Calculated properties

crystal & space group & functional & average volume per atom [Å3/atom] \\
\hline
Sc2BiTe & C2/m & HSE & 26.0 \\